First-principles data

formula & symmetry & system & functional & remark & result \\
\hline
tetragonal Ga$_{4}$PBi$_{2}$Sb & P$\bar{4}$2m & - & PBEsol+D3(BJ) & - & volume 26.8 Å³ per atom \\
cubic RhCoAl$_{2}$ & Fm$\bar{3}$m & - & r2SCAN+rVV10 & - & density of states within about 0.4 eV of the Fermi level 0.360 states/eV per atom \\
RhPdZnGa & P4mm & - & TASK & - & density of states within about 0.2 eV of the Fermi level 0.301 states/eV per atom; mean Fermi velocity 6.458 10⁵ m/s \\
monoclinic Ge$_{5}$Si & P2$_{1}$ & - & hybrid DFT (HSE06) & - & theoretical smallest direct gap 1.143 eV \\
nickel dioxide & - & 2D sheet & rev-vdW-DF2 & - & theoretical widest gap near the Fermi level 1.353 eV; theoretical gap between filled and empty levels 1.353 eV \\
NbCo2Cu & Fm-3m & (110) surface, 4.1 Å film & DFT (r2SCAN) & - & surface energy 2.47 J/m² \\
PuOF & P4/nmm & (100) surface, 3.9 Å film & DFT (r2SCAN) & doubtful: it includes the strain energy of another functional's geometry & surface energy 0.73 J/m² \\
rhombohedral Ga$_{3}$Al$_{2}$PSb$_{4}$ & R3m & - & SevenNet-l3i5 (machine-learned potential) & - & lowest optical phonon at the zone centre (negative if imaginary) 31.04 cm⁻¹ \\
tetragonal LaAg$_{8}$Zn$_{4}$ & I4/mmm & $\mathrm{Mg_{Ag}}$ center (12-fold site), 12.5% Mg & hybrid DFT (HSE06) & - & density of states within about 0.4 eV of the Fermi level 0.341 states/eV per atom \\
alpha-arsenic telluride & - & $\mathrm{W_{As}}$ center (6-fold site), 1 in 12 & r2SCAN+rVV10 & - & net spin moment of the cell 3 μB; largest spin moment on one atom 1.899 μB \\
Zr6InC & R-3 & N substituting for C, 1 in 4 & WC & - & density of states within about 0.4 eV of the Fermi level 1.009 states/eV per atom \\
tetragonal Mg$_{2}$ScZn (110) & P4mm & 8.9 Å film & DFT-PBEsol & - & surface energy 1.00 J/m² \\
tetragonal MgSc$_{4}$Ag (110) & P4/mmm & 9.2 Å film & DFT (r2SCAN) & - & mean distance to the nearest neighbour 2.995 Å; distance between the film's outermost nuclei 6.752 Å; shortest distance between two atoms 2.856 Å \\
orthorhombic YCuO$_{3}$ (010) & Pbcm & 6.1 Å film & DFT (r2SCAN) & - & theoretical band gap 0.76 eV \\
Au3InSbBi & P21/m & - & DFT-PBEsol & - & volume 22.3 Å³ per atom \\
tetragonal TiVAs (101) & P4/nmm & 9.5 Å film & DFT (r2SCAN) & - & work function 2.94 eV \\
orthorhombic TaNbMoP$_{3}$ (010) & Amm2 & 6.5 Å film & DFT (r2SCAN) & - & theoretical band gap 0.00 eV \\
MgSnP2O8 & C2/m & Si substituting for P, 1 in 6 & DFT-PBEsol & - & net spin moment of the cell 1 μB; largest spin moment on one atom 0.436 μB \\
rhombohedral Sc$_{3}$Ti$_{5}$N$_{8}$ & R$\bar{3}$m & - & DFT (r2SCAN) & - & formation energy -2.04 eV per atom \\
tetragonal Al$_{2}$SiSe & I$\bar{4}$2d & - & r2SCAN-L & - & hole mass (harmonic mean over directions) 0.604 m_e \\
rhombohedral La$_{4}$ZnAl$_{2}$ & R$\bar{3}$m & - & DFT-PBEsol & - & bulk modulus 42 GPa \\
Si3Ge2Sn & Cm & (010) surface, 8.0 Å film, hydrogen-capped & vdW-DF2 & - & ionization potential 4.99 eV \\
Pd4Au3Al & I4/mmm & - & r2SCAN+D3(BJ) & - & density of states within about 0.2 eV of the Fermi level 0.191 states/eV per atom \\
W8Cr & I4/mmm & - & HISS & - & density of states within about 0.2 eV of the Fermi level 0.264 states/eV per atom \\